First-principles data

orthorhombic Lu3Tl5 [Cmcm, No. 63] / DFT-r2SCAN / volume-specific absorption cross-section σ_abs/V of a small sphere in H₂O (400–700 nm): 15 μm²/μm³ / volume-specific absorption cross-section σ_abs/V of a small sphere in H₂O (700–1350 nm): 3.6 μm²/μm³